optB86b-vdW run on ZrNbAl4 [F-43m] finished: heat of formation = -0.4 eV per atom
HSE06 run on NiLa2Si3 [Pmm2, No. 25] finished: heat of formation = -0.9 eV per atom